Simulation summary

formula; symmetry; system; theory; remark; result
h-ZrRuP; -; -; rev-vdW-DF2; -; density of states within about 0.2 eV of the Fermi energy 0.637 states/eV per atom
Ag3AuCu2Sn2; Amm2, #38; at 10 GPa; DFT-PBEsol; -; density of states within about 0.2 eV of the Fermi energy 0.255 states/eV per atom
ScInAl2As4; P4/mmm, #123; -; TPSS; -; density of states within about 0.2 eV of the Fermi energy 0.298 states/eV per atom
InBP2; R3m, #160; -; revTPSS; doubtful; density of states within about 0.2 eV of the Fermi energy 0.056 states/eV per atom
Ru2PtCuAl; I4mm; -; DFT-PBEsol; -; density of states within about 0.2 eV of the Fermi energy 1.025 states/eV per atom
cubic Laves phase HfW2; -; [111] axis strained uniaxially by +3%; vdW-DF-cx; -; density of states within about 0.2 eV of the Fermi energy 0.434 states/eV per atom
IrO2; P42/mnm; -; DFT-PBE; -; density of states within about 0.2 eV of the Fermi energy 0.469 states/eV per atom
TlAl2; P-3m1; -; DFT-PBE; -; "density of states within about 0.2 eV of the Fermi energy 0.448 states/eV per atom; average electron speed at the Fermi level 11.50 10⁵ m/s"
breithauptite (NiSb); P63/mmc, #194; ε_biax = -1% in the (0001) plane; DFT-r2SCAN; -; "density of states within about 0.2 eV of the Fermi energy 0.421 states/eV per atom; average electron speed at the Fermi level 6.921 10⁵ m/s; strain-induced change in total energy 2.467 meV per atom; average in-plane stress (tensile positive) -2.408 GPa"
ordered Ge0.5Sn0.25Si0.25N; I-4, #82; -; DFT-r2SCAN; doubtful; density of states within about 0.2 eV of the Fermi energy 0.135 states/eV per atom
RuPt; P-6m2, #187; at 8 GPa; DFT-PBEsol; -; "density of states within about 0.2 eV of the Fermi energy 1.299 states/eV per atom; average electron speed at the Fermi level 3.798 10⁵ m/s"
CuZr; Pm-3m, #221; +3% (111) biaxial strain, out-of-plane dimension fixed; DFT (LDA); -; "density of states within about 0.2 eV of the Fermi energy 1.396 states/eV per atom; average electron speed at the Fermi level 2.906 10⁵ m/s; strain-induced change in total energy 25.30 meV per atom"
VMoGe2Si2; F222, #22; in the TiMoGe2Si2 lattice; DFT-r2SCAN; -; density of states within about 0.2 eV of the Fermi energy 0.553 states/eV per atom
Cu3Au-type ZrIr3; -; -; PW91; -; "density of states within about 0.2 eV of the Fermi energy 0.709 states/eV per atom; average electron speed at the Fermi level 5.019 10⁵ m/s"
ZnGeS2; P4mm, #99; in the ZnSnS2 lattice; optB88-vdW; doubtful; density of states within about 0.2 eV of the Fermi energy 0.131 states/eV per atom
TiNbSi4; F222, #22; -; WC; -; density of states within about 0.2 eV of the Fermi energy 0.256 states/eV per atom
Pb3Hf3Al2C2; P-4m2; -; DFT-r2SCAN; -; density of states within about 0.2 eV of the Fermi energy 0.438 states/eV per atom
CdAsTe3; C2/m; on the lattice of CdPTe3; optB88-vdW; doubtful; density of states within about 0.2 eV of the Fermi energy 0.303 states/eV per atom
beta-WB; Cmcm; +1.5% uniaxial strain along [001], other dimensions held; DFT-PBE; -; "density of states within about 0.2 eV of the Fermi energy 0.408 states/eV per atom; average electron speed at the Fermi level 6.500 10⁵ m/s; strain-induced change in total energy 3.744 meV per atom; axial stress under uniaxial loading (tensile positive) 7.811 GPa"
Cu2GaAl2; P3m1, #156; -; DFT-PBEsol; -; density of states within about 0.2 eV of the Fermi energy 0.308 states/eV per atom
TaWMo; Fmm2; +1.6% biaxial strain in the (001) plane; DFT-PBEsol; -; "density of states within about 0.2 eV of the Fermi energy 0.474 states/eV per atom; average electron speed at the Fermi level 7.618 10⁵ m/s"
Ga2OTeI2; Pmm2, #25; in the Cr2OTeI2 lattice; DFT-PBEsol; -; density of states within about 0.2 eV of the Fermi energy 0.341 states/eV per atom
FePtNi; I4mm, #107; -; DFT-PBE; doubtful; "density of states within about 0.2 eV of the Fermi energy 0.659 states/eV per atom; degree of spin polarisation around E_F -52.58 %"
NbMo; Cmmm, #65; [010], [100] shear strain component = +0.75%; DFT-PBEsol; -; "density of states within about 0.2 eV of the Fermi energy 0.607 states/eV per atom; average electron speed at the Fermi level 7.871 10⁵ m/s; strain-induced change in total energy 0.157 meV per atom; shear stress τ 0.409 GPa"
1T-CrTe2; P-3m1; -; DFT (LDA); -; "density of states within about 0.2 eV of the Fermi energy 0.494 states/eV per atom; average electron speed at the Fermi level 5.124 10⁵ m/s; degree of spin polarisation around E_F 57.44 %; largest single-site spin moment (m_max) 2.327 μ_B"
ZrTa3N4; R-3m, #166; at 2 GPa; DFT-PBEsol; -; density of states within about 0.2 eV of the Fermi energy 0.411 states/eV per atom
HfZrNbN3; I4mm, #107; -; PW91; -; density of states within about 0.2 eV of the Fermi energy 0.383 states/eV per atom
L12 Ni3Mn; Pm-3m; -; DFT-PBEsol; -; "density of states within about 0.2 eV of the Fermi energy 1.063 states/eV per atom; degree of spin polarisation around E_F 8.30 %; polycrystalline shear modulus in the Voigt-Reuss-Hill approximation 108.6 GPa; Young's modulus (Voigt–Reuss–Hill average) 277.2 GPa; elastic constant C11 294.7 GPa; elastic constant C12 163.0 GPa"
WReS4; P-6m2, #187; at 1.5 GPa; r2SCAN+rVV10; -; "density of states within about 0.2 eV of the Fermi energy 0.398 states/eV per atom; degree of spin polarisation around E_F 51.62 %; largest single-site spin moment (m_max) 0.700 μ_B"
Ga2NP; P3m1, #156; -; revPBE; -; density of states within about 0.2 eV of the Fermi energy 0.081 states/eV per atom
Ca3In; Fm-3m, #225; +1.5% (111) biaxial strain, out-of-plane dimension fixed; DFT-PBEsol; -; "density of states within about 0.2 eV of the Fermi energy 0.686 states/eV per atom; average electron speed at the Fermi level 4.217 10⁵ m/s; strain-induced change in total energy 3.110 meV per atom; average in-plane stress (tensile positive) 1.003 GPa"
Ti2CN; R-3m; +2% biaxial strain in the (0001) plane; DFT (LDA); -; "density of states within about 0.2 eV of the Fermi energy 0.328 states/eV per atom; average electron speed at the Fermi level 5.895 10⁵ m/s"